Computed values

| Formula | Space group | Case | Theory | Remark | Aluminum-27 nuclear quadrupole coupling eQV_zz/h [MHz] | Spin-up minus spin-down electron count in the atom's Voronoi cell [electrons] |
|---|---|---|---|---|---|---|
| 2H-aluminum nitride | - | Mn substituting for Al (Mn_Al), charge +2, spin 1, about C3v symmetry, nucleus: Al with 4 N at 1.86 to 2.00 Å, 3.1 Å from the atom with the most spin, mean of 3 alike | r²SCAN on HSE06 geometries | - | 10.7 | 0.007 |
| theta-aluminium oxide | C2/m, No. 12 | complex formed by F substituting for O and Mg substituting for Al (F_O–Mg_Al), charge -1, spin 1/2, on the O site with 3 Al at a mean 1.83 Å and the Al site with 6 O at a mean 1.93 Å, about C1 symmetry, nucleus: Al with 4 O at 1.74 to 1.84 Å, 2.63 Å from the atom with the most spin | r²SCAN on HSE06 geometries | this charge is never the stable one | -7.08 | 0.170 |
| ferroelectric orthorhombic hafnium dioxide | - | complex formed by Al substituting for Hf and a missing O atom (Al_Hf–v_O), charge 0, spin 1/2, on the O site with 4 Hf at a mean 2.18 Å, about C1 symmetry, nucleus: Al with 6 O at 1.91 to 2.12 Å, part of the defect, 3.77 Å from the atom with the most spin | DD-PBE0 on HSE06 geometries | the electron may be partly the host's own | -3.48 | 0.003 |